{"compound": "a Ga vacancy with added H near the interface of Al2O3 on As-terminated In0.5Ga0.5As(001)", "system": "5.4 Å into the In0.5Ga0.5As from interface 1, the upper As-terminated (001) face of In0.5Ga0.5As against Al2O3", "method": "HISS", "remark": "one site in one model; shallow levels aren't counted; includes a wider rearrangement of the stack", "stable charge state at the VBM of In0.5Ga0.5As [e]": 2, "stable charge state at the CBM of In0.5Ga0.5As [e]": -2}